First-principles data

Crystal & Space group & Method & ρ [g/cm3] & avg. NN distance r$_{NN}$ [Å] & Lattice constant a [Å] & Cell parameter along the c axis [Å] & Average nearest-neighbor distance at the 4-coordinate Fe site [Å] \\
\hline
GdFe$_{2}$Si$_{2}$ & I4/mmm, no. 139 & PBEsol & 7.380 & 2.409 & 3.925 & 9.495 & 2.247 \\